With DFT (r2SCAN), we obtain for Ba2Nb2O7 (C2/m, #12) a modulus of hydrostatic compression of 48.5 GPa.
Calculations on Ag4Au3Zn4 (Imm2, #44) with DFT (r2SCAN) yield a real part of the relative permittivity at 633 nm of -19 and an Im(ε) at 633 nm of 13.
Calculations on Rb2PtNpO6 (I4/mmm, #139) with DFT (r2SCAN) yield an unscreened intraband plasma energy of 1.64 eV, a lowest bulk plasmon energy of 21.45 eV, a total solar absorptance of an opaque surface of 75 %, a luminous transmittance T_lum for a 10 nm thin film of 67 % and an average imaginary part of the interband relative permittivity (800–2500 nm) of 5.2.
Calculations on BiB4O6(OH)3 (P-1, #2) with r2SCAN+rVV10 yield a bulk modulus B0 of 44 GPa.
Calculations on C2H9Cl2N5 (P21/c, #14) with r2SCAN+rVV10 yield a density of states effective mass for electrons of 3.2 mₑ, a conduction-band effective DOS at room temperature of 1.5e+20 cm^-3, an energy of the next conduction band above the lowest one of 0.00 eV, a mh* of 27 mₑ, a valence-band density-of-states effective mass of 18 mₑ and a valence band effective density of states Nv at room temperature of 1.9e+21 cm^-3.
With DFT (r2SCAN), we obtain for Cu2TiSn (Pmmn, #59) an average volume of copper atoms by Bader partitioning of 15.1 Å³, an average volume of titanium atoms by Bader partitioning of 11.4 Å³ and an average volume of tin atoms by Bader partitioning of 21.2 Å³.
Calculations on RbPaBr5 (C2/c, #15) with r2SCAN+rVV10 yield a number of 4p electrons per rubidium atom in filled states of 6.0, a normalized first moment of the occupied Rb 4p projected density of states about the VBM of -11.27 eV, a number of 6d electrons per protactinium atom in filled states of 2.2, a number of 5f electrons per protactinium atom in filled states of 1.9, a normalized first moment of the occupied Pa 5f projected density of states about the VBM of -1.24 eV and a number of 4p electrons per bromine atom in filled states of 5.3.
With DFT (r2SCAN), we obtain for Sr2Rh6As5 (I4/mmm, #139) (remark: metallic, and in good metals electrons carry most of the heat) a B/G of 2.45, a longitudinal wave speed cL of 4.31 km s⁻¹, a vt of 2.22 km s⁻¹, an average elastic wave velocity vm of 2.48 km s⁻¹, a ΘD of 278 K and a minimum lattice thermal conductivity of 0.69 W/m-K.
Calculations on Sr3MgSn3 (C2/m, #12) with DFT (r2SCAN) yield a DOS(EF) of 0.23 per eV per atom.
Calculations on Sr2RhPdH6 (I4/mmm, #139) with DFT (r2SCAN) yield a CIE L* of 83, an a* value of -9, a b* of 43 and a colour coordinate C* (CIELAB) of 44.
With DFT (r2SCAN), we obtain for AuTeO4 (C2/m, #12) a density of states effective mass for electrons of 2.3 mₑ, a conduction-band effective DOS at room temperature of 8.7e+19 cm^-3, an energy of the next conduction band above the lowest one of 0.72 eV, a mh* of 2.0 mₑ, a valence-band density-of-states effective mass of 3.9 mₑ and a valence band effective density of states Nv at room temperature of 2e+20 cm^-3.
With r2SCAN+rVV10, we obtain for Rb4RhSbCl12 (P4/mmm, #123) a zz component of the Rb electric-field-gradient tensor in its principal axis system of -1.74 ×10²¹ V/m², an EFG asymmetry (Rb) of 0.31, a Rb quadrupolar coupling constant CQ (absolute value) of 5.63 MHz, a highest-frequency Rb NQR line of 2.86 MHz, a zz component of the Rh electric-field-gradient tensor in its principal axis system of 0.73 ×10²¹ V/m² and an EFG asymmetry (Rh) of 0.00.
With DFT (r2SCAN), we obtain for Mg2Pd2Si (C2/c, #15) a worst-axis ρ0λ of 26.5 ×10⁻¹⁶ Ω m².
With hybrid DFT (HSE06), we obtain for K2NaAlP2 (Ibam, #72) a calculated electronic band gap of 2.45 eV.
Calculations on C10H5ClO3 (P-1) with r2SCAN+rVV10 yield an effective mass of electrons of 7.30 mₑ.
Calculations on La2Ni4ZnSn3 (P-4m2, #115) with DFT (r2SCAN) yield an average volume of lanthanum atoms by Bader partitioning of 22.2 Å³, an average volume of nickel atoms by Bader partitioning of 16.7 Å³, an average volume of zinc atoms by Bader partitioning of 16.4 Å³ and an average volume of tin atoms by Bader partitioning of 22.8 Å³.
With DFT (r2SCAN), we obtain for Sc3IrAl3Si2 (P-62m) a worst-axis ρ0λ of 33.5 ×10⁻¹⁶ Ω m².
With DFT (r2SCAN), we obtain for La2IrCu3Sn4 (P-4m2, #115) a real part of the relative permittivity at 633 nm of -3.7 and an Im(ε) at 633 nm of 17.
With DFT (r2SCAN), we obtain for ScSeS (C2/m, #12) an electron effective mass at 20° from the normal to the ab plane of 0.34 mₑ, an effective electron mass in the b direction of 0.66 mₑ and a conduction-band effective mass at 20° from the a axis of 1.1 mₑ.
With DFT (r2SCAN), we obtain for Fe2Pd9Au (P4/mmm, #123) a DOS(EF) of 0.66 per eV per atom.
Calculations on Li3LaSe3 (R-3, #148) with DFT (r2SCAN) yield an average volume of lithium atoms by Bader partitioning of 3.9 Å³, an average volume of lanthanum atoms by Bader partitioning of 22.0 Å³ and an average volume of selenium atoms by Bader partitioning of 44.5 Å³.
With r2SCAN+rVV10, we obtain for BaAgP (P213, #198) a zz component of the P electric-field-gradient tensor in its principal axis system of -4.17 ×10²¹ V/m² and an EFG asymmetry (P) of 0.00.
With DFT (r2SCAN), we obtain for Ba8Pt4Ag (Cm, #8) an average Bader charge of Ba of 1.02 e, an average Bader charge of Pt of -1.80 e and an average Bader charge of Ag of -0.99 e.
Calculations on UFe2Ni (P4/mmm, #123) with DFT (r2SCAN) yield a total magnetic moment per atom of 0.40 Bohr magnetons per atom.